Calculated properties

HSEsol predicts that C1 Ge1 Si6 (space group R3m) has a calculated bandgap of 0.00 eV.